Calculated properties

A (101)-oriented surface of Ti5Ga3 (#140) (slab thickness = 8.9 Å) was studied in HSE06, where its calculated band gap Eg equals 0.0 eV.
The (010) surface of La2AgF8 (C2/m) (5.6 Å film) was studied in GGA-PBEsol, where its calculated band gap Eg equals 0.0 eV.
A (10-10)-oriented surface of ScRhAs (#189) (slab thickness = 22.7 Å) was studied in GGA-PBEsol, where its calculated band gap Eg equals 0.0 eV.
Within HSE06, a (100)-oriented surface of NbFe4B2 (#65) (slab thickness = 5.0 Å) is found to have a calculated band gap Eg of 0.0 eV.
A (11-20)-oriented surface of Ta4CN3 (#187) (slab thickness = 5.9 Å) was studied in HSE06, where its calculated band gap Eg equals 0.0 eV.
LiOsF6 (#148) was studied in r2SCAN+rVV10 (remark: doubtful: it relaxed to a cell whose proportions differ from the given one's by over 8%), where its calculated band gap Eg equals 1.9 eV.
A (110)-oriented surface of Fr4TlBr5 (#79) (slab thickness = 16.0 Å) was studied in GGA-PBEsol, where its calculated band gap Eg equals 3.6 eV.
Within MS-PBEl, TaV2Ni6Zn3 (Cmmm) is found to have a calculated band gap Eg of 0.0 eV.
ZrTaCo4 (#216) was studied in HSE06, where its calculated band gap Eg equals 0.0 eV.
Within HSE06, MnCo4Ge6 (#121) is found to have a calculated band gap Eg of 0.0 eV.
Within HSE06, Y2IrSi (#38) is found to have a calculated band gap Eg of 0.0 eV.
Within GGA-PBEsol, the (010) surface of InSb2Se (P-1) (13.9 Å film) (remark: doubtful: the cells may differ in a second way, such as a distortion that only some of them made, so their differences needn't come from the stated change) is found to have a calculated band gap Eg of 0.7 eV.
A (110)-oriented surface of TaCu2Al (#99) (slab thickness = 6.0 Å) was studied in GGA-PBEsol, where its calculated band gap Eg equals 0.0 eV.
Within HSE06, a (100)-oriented surface of V2TiMoO8 (#35) (slab thickness = 9.7 Å) (remark: doubtful) is found to have a calculated band gap Eg of 0.3 eV.
A (110)-oriented surface of InNiGe (#216) (slab thickness = 6.3 Å) was studied in LDA, where its calculated band gap Eg equals 0.0 eV.
Within r2SCAN+rVV10, BiNbO4 (#88) is found to have a calculated band gap Eg of 3.2 eV. Experimentally, BiNbO4 (phase not stated) has a band gap of 2.6 eV.
Within HSEsol, a (100)-oriented surface of ZrAg2 (#139) (slab thickness = 7.0 Å) is found to have a calculated band gap Eg of 0.0 eV.
Na4InBr5 (#87) was studied in sX-LDA, where its calculated band gap Eg equals 3.0 eV.
Within HSE06, HfZr2Co3 (#164) is found to have a calculated band gap Eg of 0.0 eV.
A (100) film of PdNi4 (slab thickness ca. 7 Å, Miller indices {211} in the underlying cubic lattice, Co substitution at the outermost Ni positions) was studied in PBEsol+SOC, where its calculated band gap Eg equals 0.0 eV.
A (10-10)-oriented surface of Hf3Rh2NiGa3 (#189) (slab thickness = 18.4 Å) was studied in r2SCAN+rVV10, where its calculated band gap Eg equals 0.0 eV.
Ca3In3Sn2 (#63) was studied in HSE06, where its calculated band gap Eg equals 0.0 eV.
NaBTiO4 (#82) was studied in HISS, where its calculated band gap Eg equals 6.7 eV.
Within HSE06, a (11-20)-oriented surface of MgLaNi2Si2 (#164) (slab thickness = 8.2 Å) is found to have a calculated band gap Eg of 0.0 eV.